Calculated properties

Formula; Space group; Case; Functional; Computed bandgap energy [eV]
monoclinic Nb2ReTa; #10; in the unit cell of Nb2VRe; DFT-PBEsol; 0.00